First-principles data

When ordered PbZr₀.₅Ti₀.₅O₃ (P4mm, No. 99) (-0.8% biaxial strain in the (001) plane) is calculated with PET-OMAD-S+D3(BJ) (machine-learned potential), the strain energy is 1.067 meV per atom and the mean in-plane stress (negative in compression) is -1.623 GPa.
We ran PET-OMat-S (machine-learned potential) on a freestanding sheet of MoSTe (+1% biaxial strain in its plane) and found that its strain energy is 2.691 meV per atom and its average in-plane stress σ_2D (+ tensile, − compressive) is 1.290 N/m.
When a freestanding sheet of zirconium disulfide (ZrS₂) (-0.75% uniaxial strain along a shortest lattice vector) is calculated with WC, the strain energy is 0.649 meV per atom and the σ_2D (uniaxial, tensile positive) is -0.585 N/m.
When ZB gallium arsenide (+2% biaxial strain in the (110) plane, other dimensions held) is calculated with PBEsol, the strain energy is 8.753 meV per atom and the mean in-plane stress (negative in compression) is 3.117 GPa.
When Co₄NbTi (F4̄3m, No. 216) (+0.75% biaxial strain in the (001) plane) is calculated with SevenNet-l3i5 (machine-learned potential), the strain energy is 0.975 meV per atom and the mean in-plane stress (negative in compression) is 1.662 GPa.
We ran MEAM (force field) on moissanite-6H (silicon carbide) (+1.5% biaxial strain in the (0001) plane) and found that its strain energy is 8.249 meV per atom and its mean in-plane stress (negative in compression) is 8.341 GPa.
When a sheet of SnSe (+1.5% biaxial strain in its plane) is calculated with PBE, the strain energy is 2.636 meV per atom and the average in-plane stress σ_2D (+ tensile, − compressive) is 0.669 N/m.
We ran MACE-MPA-0 (machine-learned potential) on marcasite-type RuAs2 (Pnnm) (+2.4% biaxial strain in the (001) plane) and found that its strain energy is 23.11 meV per atom and its mean in-plane stress (negative in compression) is 8.435 GPa.
We ran PET-OMat-S (machine-learned potential) on a freestanding sheet of ReMoWS₆ (+1.2% uniaxial strain in its plane, at right angles to a shortest lattice vector) and found that its strain energy is 1.650 meV per atom and its σ_2D (uniaxial, tensile positive) is 1.468 N/m.
When Mn3S2Se (I-4m2) (-2.4% biaxial strain in the (001) plane) is calculated with PET-OMat-S (machine-learned potential) (remark: not the ground state), the strain energy is 4.240 meV per atom and the mean in-plane stress (negative in compression) is -1.154 GPa.
We ran MACE-MPA-0+D3(BJ) (machine-learned potential) on SnPbLa₂O₆ (R3̄, No. 148) (+2% biaxial strain in the (0001) plane, other dimensions held) and found that its strain energy is 10.88 meV per atom and its mean in-plane stress (negative in compression) is 5.153 GPa.
When Mg3CdTe4 (P-43m) (+2.25% shear strain between [001] and [110]) is calculated with PET-OMat-S (machine-learned potential), the strain energy is 0.870 meV per atom and the shear stress τ is 0.362 GPa.
When ordered In₀.₆₂₅Ga₀.₃₇₅N (P4̄, No. 81) (+0.5% biaxial strain in the (001) plane) is calculated with PET-OMAD-S (machine-learned potential), the strain energy is 0.330 meV per atom and the mean in-plane stress (negative in compression) is 0.774 GPa.
We ran GFN1-xTB (tight binding) on Co3NiSi8 (R-3m) (+1% uniaxial strain along [11-20], other dimensions held) and found that its strain energy is 0.947 meV per atom and its σ_uniaxial (tensile > 0) is 2.045 GPa.
We ran PBEsol on a sheet of InGaSe2 (+1% uniaxial strain along a shortest lattice vector) and found that its strain energy is 0.480 meV per atom and its σ_2D (uniaxial, tensile positive) is 0.549 N/m.
We ran MACE-MPA-0 (machine-learned potential) on layered MnLi₂O₃ (+1.5% biaxial strain in the (001) plane) and found that its strain energy is 4.111 meV per atom and its mean in-plane stress (negative in compression) is 4.882 GPa.
When FeMoPBi (P3m1, No. 156) (+1.12% shear strain between [0001] and [1-100]) is calculated with PBE (remark: doubtful: it includes the strain energy of another functional's geometry), the strain energy is 0.622 meV per atom.
When MnP-type platinum silicide (-2.4% biaxial strain in the (001) plane) is calculated with PET-OMat-S (machine-learned potential), the strain energy is 16.49 meV per atom and the mean in-plane stress (negative in compression) is -7.057 GPa.
When magnesium metastannate (MgSnO₃) (R32, No. 155) (+2.4% uniaxial strain along [11-20], other dimensions held) is calculated with PET-OMat-S (machine-learned potential), the strain energy is 5.202 meV per atom and the σ_uniaxial (tensile > 0) is 5.817 GPa.
When ordered Hf₀.₅Zr₀.₅O₂ (Cmmm, No. 65) (+2% uniaxial strain along [100]) is calculated with PET-MAD-S 1.6 (machine-learned potential), the strain energy is 5.904 meV per atom and the σ_uniaxial (tensile > 0) is 7.355 GPa.
When ordered Sn₀.₂Si₀.₈ (Cm, No. 8) (-2.4% biaxial strain in the (001) plane) is calculated with PBEsol, the strain energy is 14.10 meV per atom and the mean in-plane stress (negative in compression) is -4.236 GPa.
We ran LDA on marcasite-type iron diselenide (Pnnm, No. 58) (-1.5% uniaxial strain along [001]) (remark: doubtful) and found that its strain energy is 2.610 meV per atom and its σ_uniaxial (tensile > 0) is -3.523 GPa.
When Ga₂SnO₄ (Ama2, No. 40) (+6.75% shear strain between [001] and [100]) is calculated with GFN1-xTB (tight binding) (remark: doubtful: it relaxed to a cell whose proportions differ from the given one's by over 8%), the strain energy is -7.638 meV per atom and the shear stress τ is 3.617 GPa.
We ran PBE on In₅Ba₆N (R3̄c, No. 167) (-2.4% biaxial strain in the (11-20) plane) and found that its strain energy is 6.136 meV per atom and its mean in-plane stress (negative in compression) is -1.069 GPa.